* Y2CdSe4 (No. 187): DFT-r2SCAN calculated band gap 1.50 eV
* Mg2BVO6 (No. 146): PET-MAD-S 1.6 (machine-learned potential) volume 9.5 Å³ per atom
* W3ReSe8 (No. 187), -1.6% axial strain in the [11-20] direction: PBE+D3(BJ) lattice constant c 25.59 Å, density 9.723 g/cm³, mean distance to the nearest neighbour 2.526 Å, shortest distance from Se to its first shell of neighbours 2.526 Å, longest distance from Se to its first shell of neighbours 2.536 Å, mean transverse strain 0.241 %
* Ni5AuSn2 (No. 38): DFT-PBEsol energy of formation -0.16 eV per atom
* Na3Co3MnO8 (R-3m): PBE+U volume 10.4 Å³ per atom
* SiGe (No. 9): PBE0@PBE calculated band gap 1.61 eV [lab value: Si0.5Ge0.5 (alloy, amorphous): optical gap 1.45 eV (film, hydrogenated a-Si,Ge:H, about 50 at.% Ge, glow discharge, Tauc plot)]
* WMoO6 (P4mm), at 3 GPa: DFT-PBE lowest optical phonon at the zone centre (negative if imaginary) -296.3 cm⁻¹
* SbAlSe2Te (No. 160): SevenNet-l3i5+D3(BJ) (machine-learned potential) energy of formation -0.41 eV per atom
* LuSbN2F2 (P-4m2): DFT-PBE volume 12.9 Å³ per atom
* ScCu2GaO4 (P-3m1): DFT-PBEsol shear modulus (Hill average) 50.15 GPa, Young's modulus (Hill average) 135.7 GPa, elastic constant C11 215.7 GPa, elastic constant C12 80.72 GPa, elastic constant C13 109.0 GPa
* Sr2HfSnO6 (I4/m): DFT-r2SCAN (remark: without LO-TO splitting) top optical phonon 807 cm⁻¹
* HgZn3S4 (No. 156): PET-OMat-S (machine-learned potential) volume 21.8 Å³ per atom